Q: What does HSE06 on r2SCAN geometries give for an O atom (bonded to 2 In and 1 Zn; 3.28 Å from the defect) at an O vacancy holding one H (charge -1; as H on metal; the missing O was bonded to 1 In, 1 Ga and 2 Zn; nearest metals Ga at 1.7 Å, Zn at 1.9 Å, In at 2.4 Å, Zn at 2.5 Å and Ga at 3.5 Å) in amorphous InGaZnO4 (cooled at 3 K/ps) (remark: such values missed their lab check; a learned potential made the glass; it may ionize in a larger cell; metals trap two of the electrons, and in HSE06 such forms are almost never as stable as charge +1)?
A: The quadrupole coupling C_Q of ¹⁷O is 5.78 MHz.